Simulation summary

compound; space group; case; functional; remark; E_form [eV]
ZnRh₃Nb₂; P4/mmm; neutral V_Nb, 24-atom supercell, elemental reference states; PET-OMAD-S (machine-learned potential); -; 2.16
ScCoPdZn; F-43m; neutral O interstitial, 32-atom cell, from the pure elements; SOGGA11; doubtful: it includes the strain energy of another functional's geometry; -1.04
Ga₆InP₂As₅; Cm; neutral Ga_P (next to 2 Ga and 2 In), 28-atom supercell, elemental reference states; PBEsol+D3(BJ); doubtful: it includes the strain energy of another functional's geometry; 2.00
IrLaGe; P6₃/mmc; neutral V_Ge, 24-atom supercell, elemental reference states; MACE-MPA-0 (machine-learned potential); -; 2.35
TaRu3Si2; P4/mmm; neutral C interstitial, 24-atom cell, from the pure elements; HSE06; doubtful: it includes the strain energy of another functional's geometry; -0.93
Ca2PtO4; Pbam; neutral Pt-on-Ca antisite, 28-atom cell, from the pure elements; r2SCAN+D3(BJ); -; 6.89
ordered HfSe₁.₅Te₀.₅; C2/m; neutral V_Se (site 1 of 3), 24-atom supercell, elemental reference states; HSE06+D3(BJ); doubtful: it includes the strain energy of another functional's geometry; 4.66
KNaPb2Br6; R3; neutral Pb vacancy (site 2 of 2), 30-atom cell, from the pure elements; SevenNet-l3i5 (machine-learned potential); -; 2.43
Pt2Cu; P-1; neutral Cu vacancy (next to 4 Cu and 8 Pt), 36-atom cell, Pt-rich; HSE06; doubtful: it includes the strain energy of another functional's geometry; 0.90
TiZrSi; P31m; neutral V_Si (next to 6 Ti and 3 Zr), 27-atom supercell, elemental reference states; PBEsol; -; 4.39
HCuOF; P2₁/c; neutral V_F, 32-atom supercell, elemental reference states; HSE06; -; 3.84
NiTiSi₄; C2/m; neutral Ni_Si (next to 3 Si and 4 Ti), 36-atom supercell, elemental reference states; PBEsol; -; 0.65